mTASK gives SrCaRu2O6 (P4/mmm, no. 123) a DOS within ~0.2 eV of E_F of 0.208 states/eV per atom, a spin polarisation near the Fermi level of -58.97 % and a maximum atom-resolved spin moment of 1.600 μB.

r2SCAN gives Pt2Ni2Ru3Rh (I4mm, no. 107) a DOS within ~0.2 eV of E_F of 1.190 states/eV per atom.

r2SCAN predicts that TiNi2In (P4/mmm, no. 123) has a DOS within ~0.2 eV of E_F of 0.554 states/eV per atom and an average electron speed at the Fermi level of 3.535 10⁵ m/s.

BEEF-vdW gives lanthanum monogermanide (P63/mmc, no. 194) (started as wurtzite) a DOS within ~0.2 eV of E_F of 1.722 states/eV per atom.